DFT results

freestanding (010)-oriented Hf0.5Zr0.5O2 thin film 6 cation layers thick, cut from the ferroelectric orthorhombic Pca2_1 phase, c-axis polarization, plane-by-plane Hf/Zr alternation, top and bottom each with 1 NH in place of O per 27 Å² cell by LDA on r2SCAN+rVV10 geometries (remark: not checked against measurements) → surface energy (mean of both faces, relative to the crystal and free NH3 and H2O at 0 K) 2.85 J/m2, energy relative to the bulk monoclinic (P21/c) phase and free NH3 and H2O at 0 K 831.3 meV per cation, energy of the crystal that it was cut from relative to the bulk monoclinic (P21/c) phase 43.3 meV per cation, energy change from the bare film (per O replaced by NH, taking up NH3 and giving off H2O, negative if favorable) 1.372 eV
slab model of the monoclinic ZrO2 (001) surface (P21/c, free-standing, 8 cation layers), H2O adsorbed on both faces, 2 per 27 Å² on each by r2SCAN on r2SCAN+rVV10 geometries (remark: the same calculation in r2SCAN+rVV10 missed its lab check) → surface energy (mean of both faces, relative to the crystal and free H2O at 0 K) -0.09 J/m2, energy change from the bare film (per H2O taken up, negative if favorable) -1.405 eV
a free-standing (010) film of 6 cation layers cut from polar orthorhombic (Pca21) HfO2, polar axis c, with 2 H2O taken up on each face per 26 Å² cell by r2SCAN on r2SCAN+rVV10 geometries (remark: the same calculation in r2SCAN+rVV10 missed its lab check) → surface energy (mean of both faces, relative to the crystal and free H2O at 0 K) -0.18 J/m2, energy change from the bare film (per H2O taken up, negative if favorable) -1.859 eV